Compound & Symmetry & Functional & Shear modulus μ [GPa] & Tensile modulus [GPa] \\
\hline
NdScO3 & Pnma & r2SCAN+rVV10 & 90 & 231 \\
AgIn₃₁P₃₂ & P4̄3m & r2SCAN+rVV10 & 24 & 65 \\
Cu(BF₄)F & C2/c & DFT-r2SCAN & 12 & 31 \\
Lu₃Co₂Ga₃ & Cmcm & r2SCAN+rVV10 & 49 & 124 \\
Y₂ZrN₃ & P3̄m1 & DFT-PBEsol & 148 & 357 \\
cubic BaVO₃ & - & DFT-r2SCAN & 109 & 274 \\
Mg₂Cd₂TeSe₃ & C2 & r2SCAN+rVV10 & 15 & 41 \\
Th₄GeSb₃ & P2/c & DFT-r2SCAN & 41 & 106 \\
MgHf₄N₅ & I4/m & DFT-r2SCAN & 182 & 442 \\
Co3Al3Si & R-3m & DFT-r2SCAN & 101 & 253 \\
LaCuO₃ & Pm3̄m & r2SCAN+U & 111 & 278 \\
Ni₃RhSi₂ & Pmc2₁ & DFT-r2SCAN & 79 & 212 \\
Pr2Zr3O8Br2 & Pbcn & DFT-r2SCAN & 41 & 102 \\
LaFeB & P4/nmm & DFT-r2SCAN & 22 & 59 \\
sodium ditungstate & Cmc2₁ & DFT-r2SCAN & 48 & 122 \\
TaW₃ & Immm & DFT-r2SCAN & 131 & 342 \\
LiMn₂O₃ & P1 & r2SCAN+U & 67 & 171 \\
Ba₇B₄Se₁₃ & C2/c & r2SCAN+rVV10 & 18 & 46 \\
Bi2OF4 & C2/c & DFT-r2SCAN & 29 & 73 \\
Sr2NiMoO6 & I4/m & r2SCAN+U & 61 & 160 \\
PtCr₂O₈ & C2/m & r2SCAN+D4 & 22 & 54 \\
MgZnNiMnTi₄O₁₂ & P1 & r2SCAN+U & 80 & 209 \\
Ti₈W₂Os & C2/m & DFT-r2SCAN & 57 & 153 \\
Ti₂VO₄ & C2/c & r2SCAN+U & 53 & 144 \\